With DFT-r2SCAN, we obtain for Zn$_{2}$Yb (Imma, No. 74) a g(E$_{F}$) of 0.85 per eV per atom.